- rock-salt SnSe, Hf-for-Sn substitution (Hf<sub>Sn</sub>), 3.7% Hf: HSE06 (remark: doubtful) M<sub>tot</sub> per cell 0.000 Bohr magnetons
- double perovskite TaAlSr<sub>2</sub>O<sub>6</sub> (space group Fm-3m, #225), Bi-for-Sr substitution (Bi<sub>Sr</sub>), 1 in 8: r2SCAN M<sub>tot</sub> per cell 1 Bohr magnetons, maximum spin magnetic moment on a single atom 0.318 Bohr magnetons
- triclinic Al<sub>2</sub>CdS<sub>3</sub>Se (space group P1, #1), neutral Cd on the Al site (Cd<sub>Al</sub>) (site 1 of 2), 35-atom cell: r²SCAN+rVV10 M<sub>tot</sub> per cell 1 Bohr magnetons, maximum spin magnetic moment on a single atom 0.160 Bohr magnetons
- Sn4Ge5Si7 (space group P3m1), neutral Si vacancy (site 2 of 7), 48-atom cell: TM (remark: doubtful: the moment doesn't fit the electron count, so bands are partly filled on this k-mesh) M<sub>tot</sub> per cell 0.703 Bohr magnetons, maximum spin magnetic moment on a single atom 0.071 Bohr magnetons
- trigonal ordered Hf<sub>0.6</sub>Zr<sub>0.4</sub>S<sub>0.2</sub>Se<sub>1.8</sub> (space group P3m1, #156), Sb-for-Se substitution (Sb<sub>Se</sub>) (site 1 of 9), 1 in 36: r2SCAN (remark: doubtful: the moment doesn't fit the electron count, so bands are partly filled on this k-mesh) M<sub>tot</sub> per cell 0.556 Bohr magnetons, maximum spin magnetic moment on a single atom 0.194 Bohr magnetons
- AsP<sub>3</sub>, Te-for-As substitution (Te<sub>As</sub>) in a sheet, 1 in 12: r2SCAN M<sub>tot</sub> per cell 1 Bohr magnetons, maximum spin magnetic moment on a single atom 0.335 Bohr magnetons
- rhombohedral MnNiF<sub>6</sub> (manganese nickel fluoride) (space group R-3, #148), neutral Mn on the Ni site (Mn<sub>Ni</sub>), 32-atom cell: LDA+U M<sub>tot</sub> per cell 23 Bohr magnetons, maximum spin magnetic moment on a single atom 4.208 Bohr magnetons
- ZrVI6 (space group P-31m), Se substituting for I, 1 in 18: rVV10 (remark: not the ground state) M<sub>tot</sub> per cell 8 Bohr magnetons, maximum spin magnetic moment on a single atom 2.506 Bohr magnetons
- Mg6IrBi2 (space group P31m), Co substituting for Ir, 1 in 6: PBEsol (remark: doubtful) M<sub>tot</sub> per cell 0.435 Bohr magnetons
- tetragonal MnGa<sub>2</sub>Se<sub>4</sub> (manganese gallium selenide) (space group I-4, #82), Ge-for-Ga substitution (Ge<sub>Ga</sub>) (site 2 of 2), 25% Ge: LDA M<sub>tot</sub> per cell 9.083 Bohr magnetons, maximum spin magnetic moment on a single atom 4.546 Bohr magnetons
- trigonal Ba<sub>3</sub>Hf<sub>2</sub>MnO<sub>9</sub> (barium hafnium manganese oxide) (space group P-3m1, #164), neutral interstitial Cu atom (Cu<sub>i</sub>), 30-atom cell: r2SCAN M<sub>tot</sub> per cell 7 Bohr magnetons, maximum spin magnetic moment on a single atom 3.632 Bohr magnetons
- trigonal In<sub>6</sub>P<sub>4</sub>AsSb (space group P3m1, #156), neutral In vacancy (V<sub>In</sub>) (site 1 of 6), 36-atom cell: r2SCAN (remark: doubtful: the moment doesn't fit the electron count, so bands are partly filled on this k-mesh) M<sub>tot</sub> per cell 2.542 Bohr magnetons, maximum spin magnetic moment on a single atom 0.394 Bohr magnetons
- AlN (space group F-43m), Ag substituting for Al, 1 in 27: r²SCAN+rVV10 M<sub>tot</sub> per cell 2 Bohr magnetons, maximum spin magnetic moment on a single atom 0.346 Bohr magnetons
- Rb5NaO2Te (space group P4/mmm), Cl substituting for Te, 1 in 4: PBEsol (remark: doubtful: the moment doesn't fit the electron count, so bands are partly filled on this k-mesh) M<sub>tot</sub> per cell 0.750 Bohr magnetons, maximum spin magnetic moment on a single atom 0.009 Bohr magnetons
- scheelite-type VYO<sub>4</sub>, Au-for-vanadium substitution (Au<sub>V</sub>), 1 in 4: PBEsol+SOC (remark: doubtful: the moment doesn't fit the electron count, so bands are partly filled on this k-mesh) M<sub>tot</sub> per cell 1.868 Bohr magnetons, maximum spin magnetic moment on a single atom 0.412 Bohr magnetons, maximum absolute site-resolved orbital moment m<sub>orb</sub> 0.027 Bohr magnetons
- tetragonal In<sub>7</sub>RuSb<sub>8</sub> (indium ruthenium antimonide) (space group P-4m2, #115), far pair: HSE06 M<sub>tot</sub> per cell 2 Bohr magnetons, maximum spin magnetic moment on a single atom 0.675 Bohr magnetons
- tetragonal intermetallic ScPdNi<sub>2</sub> (space group P4/mmm, #123), neutral Ni vacancy (V<sub>Ni</sub>), 32-atom cell: PBEsol (remark: doubtful) M<sub>tot</sub> per cell 2.406 Bohr magnetons
- orthorhombic Ti<sub>2</sub>HfSiO<sub>8</sub> (space group Imm2, #44), neutral Ti vacancy (V<sub>Ti</sub>) (site 2 of 2), 48-atom cell: r2SCAN M<sub>tot</sub> per cell 4 Bohr magnetons
- orthorhombic CsTe (cesium telluride) (space group Pbam, #55), Ba-for-Cs substitution (Ba<sub>Cs</sub>), 6.25% Ba: PBEsol (remark: doubtful) M<sub>tot</sub> per cell 0.456 Bohr magnetons, maximum spin magnetic moment on a single atom 0.032 Bohr magnetons
- tetragonal PuOF (space group P4/nmm, #129), N-for-O substitution (N<sub>O</sub>), 1 in 8: HSE06 M<sub>tot</sub> per cell 39 Bohr magnetons, maximum spin magnetic moment on a single atom 4.952 Bohr magnetons
- zeta-V<sub>2</sub>O<sub>5</sub> (space group C2/m, #12), neutral O vacancy (Vac<sub>O</sub>) (site 7 of 8), 42-atom cell: r²SCAN+D3(BJ)-ATM M<sub>tot</sub> per cell 2 Bohr magnetons, maximum spin magnetic moment on a single atom 0.606 Bohr magnetons
- tetragonal CdAs<sub>2</sub> (cadmium arsenide) (space group I4<sub>1</sub>22, #98), Ru-for-Cd substitution (Ru<sub>Cd</sub>), 1 in 8: MS2 M<sub>tot</sub> per cell 2 Bohr magnetons, maximum spin magnetic moment on a single atom 1.311 Bohr magnetons
- wurtzite-derived Mg<sub>2</sub>PN<sub>3</sub>, Mn-for-Mg substitution (Mn<sub>Mg</sub>), 1 in 16: r2SCAN M<sub>tot</sub> per cell 5 Bohr magnetons, maximum spin magnetic moment on a single atom 4.132 Bohr magnetons
- tetragonal LaVO4 (space group I41/amd), Cd substituting for V, 1 in 6: PBEsol (remark: doubtful) M<sub>tot</sub> per cell 2.996 Bohr magnetons, maximum spin magnetic moment on a single atom 0.474 Bohr magnetons